First-principles data

1. PdNi₂S₄ [I4₁/amd, No. 141]: DFT (r2SCAN) electronic density of states near the Fermi level (within about 0.4 eV) 0.540 states/eV per atom